Computed values

- bare Ru(0001), surface Ru atom (bonded to H and 9 Ru; level with the adsorbate-free surface's top heavy atom; one of 4 alike) beside reacted H2 (split into 2 × H (on Ru)), coverage 0.99 per nm²: RPBE ΔSCF on r2SCAN+rVV10 geometries (remark: other products may be lower) EB(Ru 3d5/2) (EF = 0, calibrated to one experimental line) 279.68 eV, Ru 3d5/2 BE shift from the substrate signal -0.31 eV